Computed values

[PBEsol on rescaled RPBE geometries] Co in Fm-3m, #225, He at a vacancy trap site, ferromagnetic phase (remark: not checked against measurements): log₁₀(N_vac/N_host) for a trapped He fraction of 0.5 at T = 100 °C = -33.5, log₁₀(N_vac/N_host) for a trapped He fraction of 0.5 at T = 400 °C = -18.5, log₁₀(N_vac/N_host) for a trapped He fraction of 0.5 at T = 800 °C = -11.6
[rev-vdW-DF2] substitutional Nb (Si site, 1.4 Å deep) in Si-terminated RhSi(011) (MnP prototype), indexed with b < a < c (remark: this method missed its lab check on pure metals; a whole plane shifted sideways, so it may depend on the slab's size; reference state: a whole plane shifted sideways, so it may depend on the slab's size): ΔE_seg (this site minus the equivalent site at 4.2 Å depth) = -0.12 eV
[r²SCAN+rVV10] a-SiO2 terminated by OH at an areal density of 4.1 nm⁻², band of the bend of OH bonded to Si (mixed with the antisymmetric Si-O stretch of O bonded to two Si; the higher in wavenumber of 2 such; one mode per cell) at the reacting site before the step O-H* + O-SiH3* → (O)2SiH2* + H2 (earlier: SiH3(NiPr2) binds at O-H and loses NiPr2 as HNiPr2), 1.5 nm² supercell (remark: such values missed their lab check in r2SCAN+rVV10; one small patch, and a learned potential made the glass): harmonic vibrational frequency = 1107 cm⁻¹
[HSE06 ΔSCF] HfO2/Si(001) stack, Hf atom (bonded to 6 O at 2.00 to 2.31 Å and 1 F at 2.66 Å; bonded to the added F; 3.1 Å into the amorphous HfO2 from the interface) at an O vacancy with added F (charge +1; 0.5 Å into the amorphous HfO2 from the interface) in a stack (remark: atoms' shifts narrowly missed their lab check; one small model of the interface; the frozen core made Hf's shifts 21% too large in test molecules): ΔBE (Hf 4f, same atom, with defect minus without) = 0.11 eV
[ωB97M-V//ωB97X-D3(BJ)] SiH(CH3)3 + CH3 → Si(CH3)3 + CH4 (abstraction, gas phase): ratio of the Eckart tunneling-corrected to the uncorrected rate constant for the highest TS at 100 °C = 2.6, ratio of the Eckart tunneling-corrected to the uncorrected rate constant for the highest TS at 200 °C = 1.8, ratio of the Eckart tunneling-corrected to the uncorrected rate constant for the highest TS at 300 °C = 1.5, ratio of the Eckart tunneling-corrected to the uncorrected rate constant for the highest TS at 400 °C = 1.3
[r²SCAN on HSE06 geometries] monoclinic HfO2 in P2_1/c, #14, defect pair of the O vacancy and Hf-site Ba (V_O–Ba_Hf), charge -3, spin 1/2, on the O site with 3 Hf at a mean 2.08 Å, about C1 symmetry, nucleus: O with 4 Hf at 2.13 to 2.23 Å, 5.32 Å from the atom with the most spin: nuclear quadrupole coupling constant of ¹⁷O = -1.06 MHz, net spin within the atom's Voronoi cell = 0.005 electrons
[r²SCAN ΔSCF on r²SCAN+rVV10 geometries] bare cubic TaN(100), distorted, C atom (bonded to H and 2 C; one of 2 alike) of intact adsorbed pyrrole, coverage 0.65 per nm² (remark: not checked against measurements; the thin slab distorts; the surface is metastable, as it has a lower form; the slab is probably too thin, so it may be 0.4 eV off): core-level C 1s binding-energy shift (relative to C bonded to H and 2 C in gaseous pyrrole, after adding the adsorbate-free surface's work function) = -1.95 eV, initial-state part of the C 1s shift (relative to C bonded to H and 2 C in gaseous pyrrole, after adding the adsorbate-free surface's work function) = 0.89 eV, final-state (screening) part of the C 1s shift (relative to C bonded to H and 2 C in gaseous pyrrole, after adding the adsorbate-free surface's work function) = -2.84 eV
[r²SCAN] H-decorated O vacancy near the interface of amorphous Al2O3 on amorphous SiO2, z = 2.1 Å into amorphous Al2O3, with z = 0 at interface 1 (remark: one site in one model; shallow levels aren't counted; the passivant doesn't stay bonded at the defect; the defect moves or rebonds away from this site; includes a wider rearrangement of the stack; its depth differs with its charge): stable charge state at the a-Al2O3 VBM = 3 e, q at E_F = E_CBM of amorphous Al2O3 = -1 e
[rev-vdW-DF2] Rh(C2H4)2(acac) adsorbed on the (211) facet of rhodium precovered with 7.3 CO per square nanometre, 1.78 nm² cell, acac: acetylacetonate (remark: this method missed its lab check on clean surfaces): adsorbate binding energy (negative = attractive) = -1.60 eV
[r²SCAN molecular dynamics] clean TiN(100) after substituting O for N at 8.4 nm⁻², recoil ejection of TiO3 from the surface, kick along the outward normal to the entire TiO3 group with the ligands it shares with neighbours, 2 Ti–N and 12 O–Ti surface bonds, Ti 0.36 Å beneath the top atom, cell area 0.71 nm², 0 K (remark: not checked against measurements): estimated outward kinetic energy of the ejected TiO2 after a recoil of 23.21 eV = 0.11 eV, estimated outward kinetic energy of the ejected TiO3 after a recoil of 29.66 eV = 7.59 eV
[HSE06 (partly with r²SCAN force constants) + T-matrix] GaAs, Co interstitial defect (Co_i), q = +1, spin state 2S = 2 (remark: not checked against measurements; the defect's scattering is probably a little low; a charged defect's resonance can depend on the cell's size; leaves out scattering by the defect's spin or reorientation): lowest resonance frequency in phonon scattering from the phase shifts, including broad resonances = 3.6 THz
[optB88-vdW//rev-vdW-DF2] reaction Ni(iPr-dad)2* → Ni(CH3CH(CH3)NCHCHNC(CH3)CH3)(iPr-dad)* + H* on Al/Ni-terminated NiAl(110) precovered with 1.8 CH3CH(CH2)CH3 per nm², 1.64 nm² cell, iPr-dad: 1,4-diisopropyl-1,4-diazabutadiene (remark: the same calculation in rev-vdW-DF2 missed its lab check on clean surfaces' barriers): E_a from the adsorbed reactant = 0.77 eV, ΔE_TS relative to the clean surface (gas-phase reference for both) = -0.07 eV
[binary-encounter-Bethe (BEB) theory on G0W0 levels//ωB97X-D3(BJ)] gaseous BMe(NH2), name: amido(methyl)boron (remark: not checked against measurements): electron-impact TICS at 8 eV = 0.0569 Å², electron-impact TICS at 10 eV = 0.355 Å², electron-impact TICS at 12 eV = 0.683 Å², electron-impact TICS at 15 eV = 1.50 Å², electron-impact TICS at 20 eV = 3.27 Å², electron-impact TICS at 30 eV = 5.83 Å²
[DD-r²SCAN] CuAu-I ordered InGaAs2 in P-4m2, Au on Ga's site, an ordered alloy, in its lowest form at each charge (remark: the spin is unsure; not checked against measurements): minimum principal component of the elastic dipole tensor for q = 0 (positive = expansive) = -5.2 eV, intermediate eigenvalue of the elastic dipole tensor in charge state 0 (positive for lattice expansion) = 4.0 eV, highest principal component of the elastic dipole tensor, P_max (charge state 0, positive for expansion of the host) = 4.0 eV
[HSE06 on r²SCAN geometries] amorphous In-Ga-Zn oxide (In:Ga:Zn = 1:1:2), O atom (bonded to 2 Ga and 1 Zn; 3.48 Å from the defect) at interstitial H (charge -1; as a hydroxyl; nearest metals Ga at 2.3 Å, Zn at 2.4 Å, In at 3.0 Å, Ga at 3.1 Å and In at 3.1 Å) (remark: such values missed their lab check; a learned potential made the glass; it may ionize in a larger cell; metals trap two of the electrons, and in HSE06 such forms are almost never as stable as charge +1): ¹⁷O quadrupole coupling C_Q (eQV_zz/h) = 4.79 MHz
[transition-state theory on rev-vdW-DF2//r²SCAN+rVV10] β-Si3N4(0001) with 6.0 Si-H and 6.0 NH per nm², etch step (*N)2(*NH)SiH + HF(g) → (*N)2(*NH)SiF + H2(g) (HF replacing H), 1.50 nm² cell (remark: r2SCAN+rVV10 missed its lab check on barriers): common logarithm of the rate in s⁻¹ per empty site for crossing the barrier from the gas at 1 Torr and 25 °C = -15.3, common logarithm of the rate in s⁻¹ per empty site for crossing the barrier from the gas at 1 Torr and 250 °C = -7.6, common logarithm of the rate in s⁻¹ per empty site for crossing the barrier from the gas at 1 Torr and 600 °C = -3.4, base-10 logarithm of the first-order rate constant in s⁻¹ for reaction of the adsorbed reactant at 25 °C = -12.7, base-10 logarithm of the first-order rate constant in s⁻¹ for reaction of the adsorbed reactant at 250 °C = -1.9, base-10 logarithm of the first-order rate constant in s⁻¹ for reaction of the adsorbed reactant at 600 °C = 3.9
[r²SCAN on r²SCAN+rVV10 geometries] bare Cu(111), C atom (bonded to 2 H, C and Si) of intact adsorbed (3-aminopropyl)triethoxysilane, coverage 0.67 per nm²: C Bader charge (ground state) = -0.70 e, Q_Bader of C (final state, incl. core-hole charge) = -1.39 e, adsorbate's uptake of Bader electrons in response to core ionisation (overstates the charge transfer) = 0.31
[PBEsol ΔSCF on r²SCAN+rVV10 geometries] bare monoclinic ZrO2(-111), N atom (bonded to 2 H and N, and to Zr of the surface) of intact adsorbed N2H4, coverage 0.75 per nm² (remark: not checked against measurements): N 1s binding energy shift relative to N bonded to 2 H and N in gas-phase N2H4 = 0.80 eV
[PBEsol ΔSCF on r²SCAN+rVV10 geometries] Al2O3 (amorphous, 7.2 surface OH per nm²), W atom (bonded to 4 N, and to O of the surface) of intact adsorbed W(NtBu)2(NMe2)2, adsorbed at an areal density of 0.45/nm² (remark: its lab check passed, but had no case like this; one small patch, and a learned potential made the glass; the surface is metastable, as it has a lower form; its calibration, in a metal, may not carry over; at best metastable, as a reacted form is lower; less sure for a transition metal in a compound): W 4f7/2 BE (vs. E_vac of the adsorbate-free surface, one-point calibration to experiment) = 38.33 eV
[r²SCAN] ZrN in Fm-3m, #225, boron trapped by the zirconium vacancy, B at a site neighboring 3 N: net Bader charge of boron = 2.08 e, volume of the B atom's Bader basin = 2.7 Å3
[r²SCAN+rVV10] F-Si(110) surface with each top Si atom singly terminated, etch step (*Si)(*SiF)2SiF + Cl(g) → (*Si)(*SiF)SiClF + *SiF• (Cl• breaking the Si-Si chain bond), 1.25 nm² supercell (remark: its k-points omit Γ, so the gap may be too wide): position of the slab's highest filled level prior to reaction, with the vacuum level set to zero = -7.01 eV, LUMO level of the slab before the etch step (E_vac = 0) = -5.02 eV
[HSE] cubic In2O3, N interstitial defect (N_i), N↑ − N↓ equivalent to 2 μB at q = +1 and 1 μB at q = 0 (remark: from an extrapolated curve; such barriers missed their lab check, and real ones can be far lower): non-radiative electron-capture barrier by Marcus theory, starting from charge state +1 = 0.14 eV
[RPBE ΔSCF on r²SCAN+rVV10 geometries] Ru(0001), with a full layer of H in fcc hollows, C atom (in a molecule with no bond to the surface; bonded to N and 2 C; C-N 1.36 Å, C-C 1.40 to 1.41 Å) of intact adsorbed benzotriazole, coverage 0.99 per nm² (remark: its lab check passed, but had no case like this; a charge-transfer final state, so the main line may lie higher): C 1s core-level binding energy (CLBE, Fermi-level reference, aligned to one measured peak) = 285.54 eV
[DD-PBE0 on HSE06 geometries] β-Ga2O3 in C2/m, #12, Ga-site Nb (Nb_Ga), q = +1, S = 1/2, 6-fold coordinated Ga site with a mean O–Ga distance of 2.00 Å, approximate Cs symmetry: N↑ − N↓ summed over all Ga atoms = 0.04 electrons, N↑ − N↓ summed over all Nb atoms = 0.79 electrons, N↑ − N↓ summed over all O atoms = 0.17 electrons
[transition-state theory on HSE06-D3(BJ)//r²SCAN+rVV10 with a ωB97M-V cluster correction] H-Ge(111) surface with each top Ge atom singly terminated, etch step (*Ge)SiI3 → *GeI + SiI2(g) (SiI2 leaving), 1.25 nm² supercell (remark: r2SCAN+rVV10 missed its lab check on barriers; the products lie above the transition state): log (base 10) of the elementary rate constant for barrier crossing, in 1/s, at a temperature of 25 °C = -13.0, log (base 10) of the elementary rate constant for barrier crossing, in 1/s, at a temperature of 250 °C = -1.8, log (base 10) of the elementary rate constant for barrier crossing, in 1/s, at a temperature of 600 °C = 4.2
[PBEsol on HSE06 geometries] zinc-blende SiGe, defect pair of a F interstitial defect and Ge-site B (F_i–B_Ge), an ordered alloy, charge -1, spin 1/2, about Cs symmetry, nucleus: Si with 4 Ge at 2.36 to 2.41 Å, 2.36 Å from the atom with the most spin, mean of 2 alike (remark: this charge is never the stable one; probably depends on the cell's size; the isotropic part lacks core polarization): isotropic HFCC of ²⁹Si = -64.4 MHz, ²⁹Si anisotropic hyperfine parameter b (with A∥ = a + 2b) = -2.62 MHz
[LDA] polar Pca2₁ phase of Hf0.5Zr0.5O2 with 6.25 cat.% Lu and compensating vacancies on 1.56% of O sites, uniform switching through the tetragonal structure, (111) film, ε_biax = 0%, one quasirandom Hf15Zr15Lu2O63 cell (remark: the same calculation in r2SCAN+rVV10 missed its lab check; probably an upper bound; real films switch at far lower fields): forward intrinsic coercive field (maximum-slope estimate from the switching path) = 10.1 MV/cm, intrinsic coercive field from the maximum slope of the switching path, backward = 9.8 MV/cm
[r²SCAN on HSE06 geometries] h-BN in P6_3/mmc, #194, defect pair of the B vacancy and a N antisite on the B site (V_B–N_B), at the measured lattice, charge -2, spin 1/2, about C1 symmetry, nucleus: N with 3 N at 1.29 to 1.42 Å, part of the defect and with the most spin (remark: in a test radical the isotropic part was over 25% off the all-electron value): ¹⁴N Fermi contact hyperfine constant = 39.8 MHz, axial part b of the ¹⁴N hyperfine interaction (A∥ = a_iso + 2b) = 26.5 MHz
[HISS] rutile TiO2 in P4_2/mnm, #136, Ti-site Rh (Rh_Ti), N↑ − N↓ equivalent to 3 μB at q = +2 and 2 μB at q = +1 (remark: depends on the cell's size; such values missed their lab check): classical (Franck-Condon) emission energy for radiative electron capture at charge +2 = 2.60 eV
[r²SCAN on HSE06 geometries] InP, In-site Mn (Mn_In), charge -1, spin 5/2, about Td symmetry, nucleus: In with 4 P at 2.54 to 2.57 Å, 4.14 Å from the atom with the most spin, mean of 12 alike (remark: the isotropic part lacks core polarization; in a test radical the isotropic part was over 25% off the all-electron value): Fermi contact hyperfine parameter a of ¹¹⁵In = 24.5 MHz, b(¹¹⁵In) (A∥ = a + 2b) = 0.92 MHz
[HSE] HfZrO4 in Pc, Al on Hf's site next to Al on Zr's site, polar orthorhombic phase, Hf and Zr in alternate (001) planes, charge -1, spin 1/2, about C1 symmetry, nucleus: Al with 6 O at 1.90 to 2.16 Å, part of the defect, 4.28 Å from the atom with the most spin (remark: this charge is never the stable one): e²qQ/h of ²⁷Al = 3.33 MHz, electric field gradient asymmetry parameter = 0.46, net spin within the atom's Voronoi cell = 0.000 electrons
[PBEsol on r²SCAN geometries] IrAl in Pm-3m, #221, Ir-site Ru (Ru_Ir) (remark: not checked against measurements): Ru impurity formation energy, referenced to bulk Ru and bulk Ir = -0.25 eV